{"compound": "Sn₃Ge₃STe₅", "space_group": "Cm, #8", "method": "DFT-PBEsol", "remark": "doubtful: the gap is so narrow that the bands may be crossed or inverted", "calculated smallest direct gap [eV]": 0.216}